Simulation summary

Cu substituting for Zn paired with F substituting for O in wurtzite zinc oxide [P63mc] (charge 0, atom: F with 3 Zn at 2.06 to 2.08 Å, part of the defect) was studied in DFT (r2SCAN), where its ground-state Bader charge of F equals -0.80 e.

The bound F–vacancy pair, with the vacancy on the Ti site, in TiN (titanium nitride) [Fm-3m] (3 Ti and 4 N around the fluorine atom) was studied in DFT (r2SCAN), where its q_Bader(F) equals -0.70 e and its V_Bader(F) equals 8.6 Å^3.

An F atom (in F4HMoO; bonded to Mo; one of 2 alike) of the adsorbed product of the step O-MoF5* + H2O → O-MoF4(OH)* + HF (earlier: MoF6 binds at O-H and loses F as HF) on hydroxylated monoclinic HfO2(-111), with 2.3 terminal OH and 2.3 bridging OH per nm² (coverage 0.76 per nm²) was studied in r2SCAN on r2SCAN+rVV10 geometries (remark: the product may have lower forms), where its ground-state Bader charge of F equals -0.60 e, its F Bader charge (core-hole state, incl. hole charge) equals 0.04 e and its change in adsorbate Bader electron population from the ground state to the core-hole state (overestimates electron transfer) equals 0.36.

Within DFT (r2SCAN), vacancy-trapped fluorine in Mo (molybdenum) [Im-3m] (F adjacent to 5 Mo) is found to have a q_Bader(F) of -0.79 e and a V_Bader(F) of 9.2 Å^3.

An F atom (bonded to W; one of 4 alike) of intact adsorbed WF6 on clean α-Al2O3(0001) slab (θ = 0.73 nm⁻²) was studied in r2SCAN on r2SCAN+rVV10 geometries (remark: partly dissociated, with a bond stretched by over 18%; at best metastable, as a reacted form is lower; a bond of the surface opens; less sure, as electrons probably drifted into a level that the hole pulls down), where its F Bader charge (core-hole state, incl. hole charge) equals 0.05 e and its change in adsorbate Bader electron population from the ground state to the core-hole state (overestimates electron transfer) equals 0.25.

An F atom (bonded to Ga of the surface; F-surface Ga 1.86 Å) of reacted NF3 (split into NO (with O from the slab, on O), F (on In and Zn) and 2 × F (on Ga)) on clean amorphous InGaZnO4 (θ = 0.86 nm⁻²) was studied in r2SCAN on r2SCAN+rVV10 geometries (remark: one small patch, and a learned potential made the glass; other products may be lower), where its ground-state Bader charge of F equals -0.77 e, its F Bader charge (core-hole state, incl. hole charge) equals -0.02 e and its change in adsorbate Bader electron population from the ground state to the core-hole state (overestimates electron transfer) equals 0.25.

Within r2SCAN on r2SCAN+rVV10 geometries, a surface F atom (bonded to Si; level with the surface's top heavy atom; one of 8 alike) of 2×1-reconstructed Si(100) slab with both atoms of every dimer singly F-terminated is found to have a ground-state Bader charge of F of -0.85 e and a F Bader charge (core-hole state, incl. hole charge) of -0.04 e.

An F atom (in C4F5; bonded to C, and to Ru of the surface) of reacted hexafluorobutadiene (split into F (on Ru) and C4F5 (on O and Ru)) on O(2×2)/Ru(0001) surface with hcp-site O at 1/4 ML coverage (θ = 0.99 nm⁻²) was studied in r2SCAN on r2SCAN+rVV10 geometries (remark: other products may be lower), where its ground-state Bader charge of F equals -0.62 e, its F Bader charge (core-hole state, incl. hole charge) equals 0.01 e and its change in adsorbate Bader electron population from the ground state to the core-hole state (overestimates electron transfer) equals 0.61.

Within DFT (r2SCAN), one fluorine atom introduced into the amorphous MoN structure (in one cell, at the highest saddle of the easiest endless path, with nearby atoms Mo 2.11, Mo 2.17, Mo 2.23, N 2.25 Å away) (remark: a learned potential made the glass) is found to have a partial charge on fluorine from Bader analysis of -0.77 e, an estimated fluorine partial volume v_F of 5.9 Å^3 and a max. host atom displacement (Mo moves most) of 0.99 Å.

An F atom (bonded to Mo; F-Mo 1.83 Å; one of 2 alike) of intact adsorbed MoF6 on clean Cu(111) (θ = 1.14 nm⁻²) was studied in r2SCAN on r2SCAN+rVV10 geometries, where its ground-state Bader charge of F equals -0.56 e.

The bound F–vacancy pair, with the vacancy on the Si site, in TiSi2 (titanium disilicide) [Fddd] (2 Ti and 1 Si around the fluorine atom) was studied in DFT (r2SCAN), where its q_Bader(F) equals -0.80 e and its V_Bader(F) equals 10.6 Å^3.

Within DFT (r2SCAN), an extra F atom in amorphous Ti35Si22N43 (in one cell, at the most stable site, with nearby atoms Ti 1.99, Ti 2.10, N 2.69 Å away) (remark: a learned potential made the glass) is found to have a partial charge on fluorine from Bader analysis of -0.80 e, an estimated fluorine partial volume v_F of 3.7 Å^3 and a max. host atom displacement (Si moves most) of 0.70 Å.

Within r2SCAN on r2SCAN+rVV10 geometries, an F atom (in C4F6; bonded to C; F-C 1.36 Å; one of 4 alike) of reacted hexafluorobutadiene (inserted into a surface Si-O bond) on dehydrated a-SiO2 surface carrying free OH groups (1.4 per nm²) alongside strained, exposed Si atoms (θ = 0.69 nm⁻²) (remark: one small patch, and a learned potential made the glass; the surface is metastable, as it has a lower form; other products may be lower) is found to have a ground-state Bader charge of F of -0.67 e, a F Bader charge (core-hole state, incl. hole charge) of 0.06 e, a change in adsorbate Bader electron population from the ground state to the core-hole state (overestimates electron transfer) of 0.20 and a full span of initial-state F 1s XPS shifts within the set of like atoms (highest − lowest) of 0.56 eV.

Within r2SCAN on r2SCAN+rVV10 geometries, an F atom (bonded to C; one of 3 alike) of intact adsorbed CF3COOH on clean Rh(111) (θ = 1.01 nm⁻²) is found to have a ground-state Bader charge of F of -0.68 e, a F Bader charge (core-hole state, incl. hole charge) of 0.04 e, a change in adsorbate Bader electron population from the ground state to the core-hole state (overestimates electron transfer) of 0.42 and a full span of initial-state F 1s XPS shifts within the set of like atoms (highest − lowest) of 0.12 eV.

F substituting for O paired with the F interstitial in baddeleyite (zirconia) (charge 0, on the O site with 3 Zr at 2.05 to 2.16 Å, atom: F with 1 F at 2.24 Å, 3 Zr at 2.27 to 2.44 Å and 7 O at 2.39 to 2.87 Å, part of the defect) was studied in DFT (r2SCAN), where its ground-state Bader charge of F equals -0.81 e.

Within DFT (r2SCAN), CaF2 (calcium fluoride) [Fm-3m] (fluorite structure) is found to have a Bader charge of F (on the site beside 4 Ca and 6 F) of -0.85 e and a Bader charge of Ca (on the site beside 8 F) of 1.69 e.

Within r2SCAN on r2SCAN+rVV10 geometries, an F atom (bonded to C; 2.2 Å above the adsorbate-free surface's top heavy atom; one of 3 alike) of intact adsorbed hexafluoroacetylacetone (enol) on β-Si3N4(0001) termination carrying 6.0 NH2 + 6.0 NH per nm² (θ = 0.67 nm⁻²) (remark: at best metastable, as a reacted form is lower) is found to have a ground-state Bader charge of F of -0.67 e, a F Bader charge (core-hole state, incl. hole charge) of 0.06 e, a change in adsorbate Bader electron population from the ground state to the core-hole state (overestimates electron transfer) of 0.09 and a full span of initial-state F 1s XPS shifts within the set of like atoms (highest − lowest) of 0.19 eV.

Within DFT (r2SCAN), an extra F atom in amorphous Ti37Al27C36 (in one cell, at the highest saddle of the easiest endless path, with nearby atoms Al 1.78, Ti 2.06, Al 2.21 Å away) (remark: a learned potential made the glass) is found to have a partial charge on fluorine from Bader analysis of -1.00 e, an estimated fluorine partial volume v_F of 12.1 Å^3 and a max. host atom displacement (Al moves most) of 0.86 Å.

Within DFT (r2SCAN), the bound F–vacancy pair, with the vacancy on the N site, in AlN2Ti [I41/amd] (3 Al and 3 Ti around the fluorine atom) is found to have a q_Bader(F) of -0.95 e and a V_Bader(F) of 10.0 Å^3.

An F atom (bonded to F; one of 2 alike) of gaseous fluorine (F2) (isolated-molecule calculation) was studied in r2SCAN on r2SCAN+rVV10 geometries, where its ground-state Bader charge of F equals 0.00 e and its F Bader charge (core-hole state, incl. hole charge) equals 0.49 e.

the transition state for diffusion of F into the Ni/Si-terminated NiSi(111) surface (axes b < a < c, the most weakly bound atom of an adsorbed layer of 5.2 F atoms/nm² (4 per cell), with the others left on the surface, between its most stable site up to 2.15 Å deep and that 2.15 to 4.3 Å deep) was studied in rev-vdW-DF2, where its partial charge on F from Bader analysis equals -0.90 e.

F substituting for O paired with a Hf monovacancy in HfZrO4 (HZO) [Pc] (polar orthorhombic phase, Hf and Zr in alternate (001) planes, charge -3, on the O site with 2 Hf at 2.04 to 2.13 Å and 1 Zr at 2.17 Å, atom: F with 1 Hf at 2.14 Å, 1 Zr at 2.16 Å and 3 O at 2.46 to 2.76 Å, part of the defect) was studied in DFT (r2SCAN), where its ground-state Bader charge of F equals -0.78 e.

Within r2SCAN on r2SCAN+rVV10 geometries, an F atom (in C4HF5; bonded to C; F-C 1.32 Å; one of 2 alike) of reacted hexafluorobutadiene (split into C4HF5 (with H from the slab, on N) and F (with no bond to the surface)) on AlN(0001), with NH2 on three in four of the top Al atoms and NH3 on the rest (coverage 1.00 per nm²) (remark: the slab has an unscreened polarization field; other products may be lower) is found to have a ground-state Bader charge of F of -0.66 e, a F Bader charge (core-hole state, incl. hole charge) of 0.07 e, a change in adsorbate Bader electron population from the ground state to the core-hole state (overestimates electron transfer) of 0.23 and a full span of initial-state F 1s XPS shifts within the set of like atoms (highest − lowest) of 0.14 eV.

An F atom (bonded to Hf) of intact adsorbed HfF4 on 4H-SiC(0001) with each outermost Si capped by one OH (θ = 1.02 nm⁻²) was studied in r2SCAN on r2SCAN+rVV10 geometries (remark: an idealized termination), where its ground-state Bader charge of F equals -0.66 e, its F Bader charge (core-hole state, incl. hole charge) equals 0.06 e and its change in adsorbate Bader electron population from the ground state to the core-hole state (overestimates electron transfer) equals 0.15.